DFT results

1. the reactant complex of the gas-phase abstraction MoO2(acac)2 + CH3 → MoO2(CH3C(O)CHC(CH2)O)(acac) + CH4, doublet; acac: acetylacetonate: ωB97X-D3(BJ) scissile C–H bond distance 1.10 Å, MBO(C–H) for the bond broken during the reaction 0.94, C–H distance (bond formed in the reaction) 2.79 Å, carbon-hydrogen bond order from Mayer analysis for the bond that the reaction forms 0.03
2. C-type Y2O3, N_O–Ge_Y complex, charge +3, spin 1/2, on the Y site with 6 O at a mean 2.28 Å, about C1 symmetry, nucleus: O with 1 N at 1.35 Å and 3 Y at 2.42 to 2.69 Å, 1.35 Å from the atom with the most spin: HSE06 p-projected spin magnetization within the atom's PAW sphere 0.185 electrons
3. c-BN, H_i–C_B complex, charge -2, atom: B with 3 N at 1.46 to 1.60 Å and 1 C at 1.59 Å, 1.6 Å from the defect: r2SCAN B Bader charge q (ground state) 2.15 e, change in B Bader charge relative to the perfect crystal -0.04 e
4. O interstitial near the amorphous ZrO2/amorphous Al2O3 interface, depth 0.2 Å in a-Al2O3 from interface 2, q = 0: 1 Al, 1 O and 2 Zr neighbours, q = -2: 2 Al and 1 Zr neighbours: HSE06 (remark: one site in one model) spin-only total magnetic moment of the supercell, charge state -1 1 μB, distance from the O atom to its nearest bonded neighbor, Al, in the -1 charge state 1.973 Å, IAO charge of the O atom, charge state -1 -0.59 e, largest Hirshfeld-projected spin on any one atom, an O atom, charge state -1 0.53 μB
5. Ir(CH2CHCH2)3* dissociation to Ir(CH2CHCH2)2* + CH2CHCH2* on CH2CHCH2-precovered Ir(111) (3.1 CH2CHCH2 nm⁻²), slab cell with a surface area of 1.61 nm²: r2SCAN+rVV10//rev-vdW-DF2 (remark: the same calculation in rev-vdW-DF2 missed its lab check on clean surfaces' barriers; any barrier to entering the layer is left out) transition-state energy relative to the gas-phase reactant -0.65 eV
6. gas-phase addition TS for WOCl4 + HCOOH → W(HCOO)(OH)Cl4, singlet PES: ωB97X-D3(BJ) r(H–O) for the bond being broken 3.90 Å, order of the breaking hydrogen-oxygen bond from Mayer analysis 0.00, bond-forming W···O distance 1.89 Å, W–O Mayer bond order (forming bond) 1.05, bond-forming H···O distance 0.96 Å, H–O Mayer bond order (forming bond) 0.91
7. a shorted capacitor of polar (Pca21) Hf0.5Zr0.5O2 (111) between Pt(111) electrodes, 8 cation planes thick, ordered alloy, fcc Pt strained to fit the film, abrupt single-domain model, polarization counted from cubic fluorite: PBEsol on r2SCAN+rVV10 geometries (remark: not checked against measurements; an electrode reconstructed) out-of-plane electric field E_film (negative if opposed to the polarization P) -0.1 MV/cm
8. SiCl3OC(CH3)(CHC(CH3)(O)) adsorbed on Ni/Si-terminated NiSi(010) (axes b < a < c): RPBE//rev-vdW-DF2 (remark: the same calculation in rev-vdW-DF2 missed its lab check; a lower, chelated state may have been missed; may include a sideways shift of the top layer, which this method favours) chemisorption or physisorption energy (negative if bound) -0.35 eV, formation energy w.r.t. CH4(g), H2O(g), SiH4(g), HCl(g) and H2(g) 3.70 eV
9. Hf1 O2 (Pca2_1), Ti_Hf–C_O complex, charge +1, spin 1/2, on the O site with 3 Hf at a mean 2.10 Å, about C1 symmetry, nucleus: Hf with 7 O at 2.09 to 2.27 Å, 3.11 Å from the atom with the most spin: DD-PBE0 on HSE06 geometries (remark: hardly checked against measurements for such a metal; this charge is never the stable one; the electron may be partly the host's own; the isotropic part lacks core polarization) A_iso(¹⁷⁷Hf) 19.3 MHz, dipolar ¹⁷⁷Hf hyperfine coupling constant T (A∥ = a_iso + 2T) 1.48 MHz
10. one boron atom on free-standing monolayer hexagonal BN with a four-atom pore made by removing one N and its three neighbours: r2SCAN+rVV10 (remark: barely checked against measurements) adsorption energy E_ads at the most favourable site (referenced to the free atom, positive means bound) 11.35 eV, deepest-site energy referenced to an adatom on the defect-free sheet -10.72 eV
11. a Ge dangling bond (backed by three O) near the interface of GeO2 on Ge(111), 5.9 Å into the amorphous GeO2 from interface 2: HSE06 (remark: one site in one model; its depth differs with its charge; this method missed its lab check) thermodynamic transition level ε(+1/0) relative to the Ge valence band maximum 0.42 eV, (+1/0) charge transition level below the CBM of Ge 0.24 eV, trap energy E_T − E_V for the +1/0 transition, with respect to the a-GeO2 valence band 3.77 eV, trap depth below the conduction band of amorphous GeO2, +1/0 transition 1.41 eV
12. polar orthorhombic (Pca21) ZrO2 with Sr on 6.25% of the cation sites and compensating vacancies on 3.12% of the O sites, (001) film at 0% biaxial strain, one quasi-random Zr30Sr2O62 cell, uniform polarization reversal with oxygen crossing the cation planes, through Pbcm: HSE06 on r2SCAN+rVV10 geometries (remark: not checked against measurements) switching barrier E_b 145.6 meV per formula unit
13. α-Al2O3(0001) covered by 5.1 terminal OH and 5.1 bridging OH groups per nm², etch step *Al + *OH + HCl(g) → *Al-Cl + H2O(g) (HCl turning OH into H2O), A_cell = 1.37 nm²: r2SCAN+rVV10 (remark: not checked against measurements) relative energy of the separated products (separated reactants = 0) -0.33 eV, reaction energy ΔE_r (free reactants to adsorbed products, desorption excluded) -1.20 eV, E_des of the gaseous product 0.87 eV
14. diamond cubic Si, Pt_Si–In_Si complex, spin state with total moment 0 μB for defect charge +1 and 1 μB for defect charge 0: HSE06 (remark: the carrier changes its orbital on the way; such barriers missed their lab check, and real ones can be far lower) Marcus barrier for electron capture in charge state +1 0.61 eV, Marcus barrier for valence-band hole capture by the 0 charge state 0.11 eV
15. Si28B6P4O75 glass (a borophosphosilicate with Si, B and P in the atomic proportions 14:3:2), reaction P-O + H2S → P-SH + H-O of one molecule with one P-O bond, one representative 1.56 Å P–O bond in a 134° P–O–Si linkage, with 4 O ligands on the attacked P and 1 P and 1 Si on the leaving O: PBE0-D3(BJ) on r2SCAN+rVV10 geometries (remark: not checked against measurements; the glass is a bond-switching model) insertion energy of the intact molecule from the gas phase to a site beside the bond in the empty glass 0.55 eV
16. amorphous In-Zn oxide (In:Zn = 2:1), In atom (bonded to 5 O; 2.97 Å from the defect) at an O vacancy holding one H (charge -1; as H on metal; the missing O was bonded to 3 In; nearest metals In at 1.7 Å, In at 2.3 Å, In at 2.5 Å, In at 3.0 Å and In at 3.0 Å): HSE06 on r2SCAN geometries (remark: such values missed their lab check, which had only other elements; a learned potential made the glass; the structure isn't a minimum in HSE06; it may ionize in a larger cell; metals trap two of the electrons, and in HSE06 such forms are almost never as stable as charge +1) ¹¹⁵In NMR quadrupolar coupling parameter C_Q 134 MHz
17. As1 Ga1 (F-43m), Ge substituting for As at the Ga core of a 90° Shockley partial, Burgers vector 1/6⟨112⟩, line along ⟨110⟩, glide plane (111), core structure: glide set, with the double-period reconstruction, one defect per 16.0 Å of line: r2SCAN distance between germanium and its closest atom in the bulk, charge -1 2.40 Å, q_Löwdin(Ge), bulk, defect charge -1 -0.16 e
18. reaction Hf(CpH)* → Hf* + CpH* on Hf/N-terminated HfN(100): optB88-vdW//rev-vdW-DF2 (remark: the same calculation in rev-vdW-DF2 missed its lab check; DFT didn't follow the whole path) E_a from the adsorbed reactant 2.15 eV
19. anatase TiO2 (I4_1/amd), Co_Ti, total magnetic moment 3 μB for q = +2 and 2 μB for q = +1, metastable configuration at q = +2: DD-r2SCAN (remark: the same atoms are lower as another defect; such values missed their lab check) ħΩ (charge +2, +2/+1 configuration coordinate) 35 meV, structural relaxation energy of the q = +1 state from the atomic positions of the q = +2 state 1.07 eV, mean number of phonons emitted (Huang–Rhys factor) on relaxing in charge state +1 from the charge +2 geometry 24, ħΩ (charge +1, +2/+1 configuration coordinate) 39 meV, emission bandwidth at 0 K for electron capture by a center of charge +2 0.53 eV
20. CoCl2 (10-14) with one CoCl2 unit added, reaction Co* + 2 Cl* + HCOOH(g) → CoCl(HCOO)(g) + HCl(g) at the added Co atom (originally bonded to 4 Cl), 1.49 nm² slab cell: rev-vdW-DF2//r2SCAN+rVV10 (remark: r2SCAN+rVV10 missed its lab check on which materials etch; its electronic state is in doubt) net reaction energy per atom removed 1.60 eV
21. a single Mn adatom on Nb(100): r2SCAN+rVV10 (remark: functionals disagree on its spin) distance to the closest Nb atom at the transition state for the easiest surface hop 2.36 Å, adatom z coordinate at the saddle point of the easiest hop, with the clean surface's topmost atom at z = 0 1.12 Å, Bader charge at the saddle point of the lowest-barrier hop -0.30 e, size of the adatom's Hirshfeld spin moment at the activated state of the easiest hop 3.55 μB
22. adsorbed H2 on Rh(111) with preadsorbed NH at 7.9 per nm², slab cell with a surface area of 1.01 nm²: RPBE//rev-vdW-DF2 (remark: a rough estimate, and no saddle) adlayer penetration energy, referenced to the gas-phase molecule 0.63 eV
23. TaSi2 (P6222), interstitial O, most stable site, O next to 2 Si: r2SCAN O Bader charge -1.72 e, Bader atomic volume of oxygen 9.8 Å^3
24. Ru (Fm-3m), [111] compression with full transverse and shear relaxation: PBEsol compressive true stress σ_true at 0.8% compressive strain 5.14 GPa, compressive true stress σ_true at 2% compressive strain 13.4 GPa, compressive true stress σ_true at 4% compressive strain 28.6 GPa